Simulation summary

formula & symmetry & system & theory & remark & vacuum work function [eV] \\
\hline
tetragonal Zr$_{4}$CN$_{3}$ & P4/mmm & (110) surface plane, d$_{slab}$ = 6.9 Å & HSE06 & - & 2.3 \\
TaS2 & - & As substituting for S in a sheet, 1 in 24 & HSE06 & doubtful: the cells may differ in a second way, such as a distortion that only some of them made, so their differences needn't come from the stated change & 5.5 \\
monoclinic Ta$_{3}$TiC$_{3}$Si & Cm & (010) surface plane, d$_{slab}$ = 4.6 Å & HSE06 & - & 3.7 \\
Ru2Co & P-3m1 & (0001) surface, 12.6 Å film & r2SCAN & doubtful & 5.2 \\
orthorhombic YNiAl$_{2}$ & Cmmm & (100) surface plane, d$_{slab}$ = 6.2 Å & PBEsol & - & 4.1 \\
tetragonal Nb$_{2}$Mo & I4/mmm & (100) surface plane, d$_{slab}$ = 8.0 Å & r2SCAN+rVV10 & - & 3.8 \\
hexagonal La$_{2}$PtSe & P6$_{3}$/mmc & (11$\bar{2}$0) surface plane, d$_{slab}$ = 4.1 Å & PBEsol & - & 3.2 \\
Nb$_{3}$Br$_{8}$ & - & point defect V$_{\mathrm{Br}}$[0] (site 3 of 4) in a sheet, 33-atom simulation cell & PBEsol & doubtful & 4.4 \\
tetragonal Ti$_{2}$RuB$_{2}$ & P4/mbm & (100) surface plane, d$_{slab}$ = 11.6 Å & HSE06 & - & 3.8 \\
Zr2MoB6 & P6/mmm & (10-10) surface, 4.6 Å film & r2SCAN+SOC & - & 4.1 \\
rhombohedral Po & R$\bar{3}$m & (10$\bar{1}$1) surface plane, d$_{slab}$ = 13.1 Å & LDA & doubtful & 4.8 \\
rhombohedral Ti$_{2}$In$_{2}$N & R$\bar{3}$m & (11$\bar{2}$0) surface plane, d$_{slab}$ = 10.9 Å & r2SCAN+SOC & - & 3.8 \\
LaAu$_{2}$ & - & slab cut parallel to the (110) plane, approximately 8 Å thick, with Cu on the outermost Au sites & r2SCAN & - & 3.2 \\
triclinic Ag$_{13}$In$_{2}$ & P$\bar{1}$ & (100) surface plane, d$_{slab}$ = 9.9 Å & PBEsol & - & 4.4 \\
TiSbSe$_{4}$ & - & point defect V$_{\mathrm{Se}}$[0] (next to 1 Sb and 2 Ti) in a sheet, 36-atom simulation cell & HSE06 & - & 5.5 \\
trigonal Hf$_{4}$In$_{2}$BN & P$\bar{3}$m1 & (10$\bar{1}$0) surface plane, d$_{slab}$ = 14.4 Å & optB88-vdW & - & 3.9 \\
tetragonal Sr$_{2}$Pd$_{4}$P$_{3}$ & I$\bar{4}$m2 & (100) surface plane, d$_{slab}$ = 8.4 Å & r2SCAN & - & 3.7 \\
orthorhombic YNiGe$_{2}$ & Cmcm & (100) surface plane, d$_{slab}$ = 6.1 Å & LDA & - & 4.3 \\
Sr$_{5}$Sn$_{2}$ & - & slab cut parallel to the (001) plane, approximately 8 Å thick, with Al on the outermost Sn sites & HSEsol & doubtful: this k-mesh is coarse for a metal & 2.9 \\
monoclinic ReOF$_{2}$ & C2/m & 2D form, 2 layers thick & v2-sregTM & doubtful & 7.1 \\
BaPd2Sb2 & P4/nmm & (100) surface, 7.1 Å film & r2SCAN & - & 3.7 \\
monoclinic Co$_{2}$PtNi$_{3}$Al$_{6}$ & P2/m & (100) surface plane, d$_{slab}$ = 12.2 Å & HSE06 & doubtful & 4.8 \\
MgAuZn2 & I-4m2 & (100) surface, 8.1 Å film & HSEsol+SOC & doubtful & 4.1 \\
rhombohedral MgAg$_{4}$Al$_{2}$ & R$\bar{3}$m & (0001) surface plane, d$_{slab}$ = 6.9 Å & HSE06 & - & 3.6 \\